Computed values

MACE-MPA-0 (machine-learned potential) gives the Cu-Pt-In compound Cu7PtIn [Imm2, No. 44] (remark: without LO-TO splitting) a highest-frequency Γ mode without LO–TO splitting of 205 cm-1.
r2SCAN meta-GGA gives the sodium mercury telluride NaHgTe [C2/m, No. 12] (remark: without LO-TO splitting) a highest-frequency Γ mode without LO–TO splitting of 193 cm-1.
MACE-MPA-0+D3(BJ) (machine-learned potential) gives CH3Cl [P2_1/c, No. 14] (at a pressure of 4 GPa) (remark: without LO-TO splitting) a highest-frequency Γ mode without LO–TO splitting of 3156 cm-1.
WC predicts that the yttrium scandium antimonide YScSb [P4/nmm, No. 129] (remark: without LO-TO splitting) has a highest-frequency Γ mode without LO–TO splitting of 253 cm-1.
r2SCAN+rVV10 gives C18H19Br2FeN6O3S2 [Cc, No. 9] (remark: without LO-TO splitting) a highest-frequency Γ mode without LO–TO splitting of 3658 cm-1.
PET-OMAD-S (machine-learned potential) predicts that Hf6MoSi [Pm-3] (remark: without LO-TO splitting) has a highest-frequency Γ mode without LO–TO splitting of 215 cm-1.
PET-OMAD-S+D3(BJ) (machine-learned potential) gives CBr4N2S3 [Pna21] (at 3 GPa) (remark: without LO-TO splitting) a highest-frequency Γ mode without LO–TO splitting of 1341 cm-1.
PET-OMat-S (machine-learned potential) gives the Pt-Ag-Au-Zn compound Pt6AgAuZn4 [I4/mmm, No. 139] (remark: without LO-TO splitting) a highest-frequency Γ mode without LO–TO splitting of 210 cm-1.